According to r²SCAN+rVV10, the reaction Y-O + H2 → Y-H + H-O of one molecule with one Y-O bond in a-Y2O3 (at one 2.28 Å bond picked for a low product, with the attacked Y bonded to 6 O, and the leaving O to 4 Y at angles of 89°, 100° and 134° to the bond, before the molecule comes) (remark: a learned potential made the glass) has an attacked-Y Bader charge of 2.16 e and a q_Bader(leaving O) of -1.46 e.